rhombohedral GaCuC₄P₃N (R3m) by HSE06 (remark: doubtful: it includes the strain energy of another functional's geometry) -> excess enthalpy over a mechanical mixture of P-43m CuGaC₄N₄ and P-43m CuGaC₄P₄ -27.74 meV atom⁻¹